DFT results

Ti3Nb3C2As2 [Cm]
functional: r²SCAN
mean Nb–neighbor distance (2 nearest neighbors): 2.169 Å
mean Ti–neighbor distance (2 nearest neighbors): 2.191 Å